Calculated properties

compound & system & method & remark & result \\
\hline
amorphous SiO$_2$ with a surface OH concentration of 4.1 × 10¹⁴ cm⁻² & etch step (*O)SiF3 + NH3(g) → *OH + SiF3(NH2)(g) (NH3 breaking the last Si-O back bond; once the site has reacted with 2 HF), reaction site: Si, initial bonds to F: 1.56, 1.57 and 1.57 Å, to O: 1.60 Å, bond broken: 1.60 Å, cell area: 1.45 nm² & r2SCAN+rVV10 & one patch of a glass that a learned potential made; one site of one small amorphous model; the surface is metastable, as it has a lower form & barrier ZPE correction (referenced to the adsorbed initial state) -0.08 eV; zero-point correction to the barrier measured from the separated reactants 0.08 eV; ΔZPE_ads (before reaction) 0.16 eV; change in zero-point energy from isolated reactants to isolated products 0.01 eV \\
clean, stepped (001) surface of silicon (2×1, SB steps, rebonded edge) & reaction SiH3Cl(g) → SiH2Cl* + H* (dissociative adsorption) at two neighbouring rebonded atoms at a step's foot (bare Si and bare Si), A = 4.73 nm² per surface cell & r2SCAN+rVV10 & the steps were kept buckled, though a level form with spins is lower in some methods & zero-point vibrational contribution to the activation energy out of the adsorbed precursor state -0.02 eV; difference in zero-point energy between the transition state and the separated reactants -0.02 eV; ΔE$_{ZPE}$ of adsorption, prior to reaction 0.00 eV \\